DFT (r2SCAN) gives the GeSiO4(001) surface (C2, No. 5) (19.0 Å film) a surface formation energy of 1.39 J/m2. MACE-MPA-0 (machine-learned potential) predicts that the (110) surface of CoFe (Pm-3m) (9.9 Å film) has a surface formation energy of 2.43 J/m2. DFT-PBEsol predicts that the chalcopyrite MgSiN2(110) surface (4.9 Å film) has a surface formation energy of 2.22 J/m2. DFT-PBEsol predicts that the GeC5(11-20) surface (P3m1, No. 156) (6.9 Å film) has a surface formation energy of 1.16 J/m2.